According to r2SCAN+rVV10, LiNbO3-type NiTiO3 has a theoretical density of 5.18 g cm⁻³, a formation energy with respect to competing phases of -10 meV atom⁻¹ and an atomization energy per atom of 6.20 eV atom⁻¹. In the lab, NiTiO3 (hexagonal, R-3) shows a density of 5 g/cm³ (298 K).

At the HSE06 level, KF3 in R-3m shows a calculated Eg (direct) of 4.32 eV.

According to r²SCAN, PdPtAu in Cmcm has a cell volume per atom of 15.9 Å³/atom.

According to the learned potential PET-MAD, at its own relaxed structure and not DFT's, CaO7H12 in P1 has a volume V after geometry optimisation with a machine-learned force field of 7.30 Å³/atom, a MLFF-predicted E_form after MLFF relaxation of -1.260 eV atom⁻¹ and a ΔE_MLIP vs. competing phases (all phases MLIP-relaxed) of 30 meV atom⁻¹.

According to r2SCAN+rVV10, LiCO2Br in I4/m has a cell volume per atom of 19.5 Å³/atom.

At the r2SCAN+rVV10 level, CaV2O6 in C2/m shows a cell volume per atom of 13.5 Å³/atom.

At the r²SCAN level, Ge3As2 in P-3m1 shows a magnetic moment per atom of 0.00 μB/atom.

According to r²SCAN, Sc2Fe3Be in P6_3/mmc has a maximum local magnetic moment of 2.33 μB, a net magnetization of 0.00 T, an abs(P(EF)) of 0.0 % and an E(lowest non-FM order) − E(FM) of -17 meV per magnetic atom.